DFT results

Calculations on Ga2Si2O7 in P21/c with r²SCAN yield a compression modulus of 130 GPa.
With r²SCAN+rVV10, we obtain for α-ZnP2O6 in C2/c a compression modulus of 93 GPa.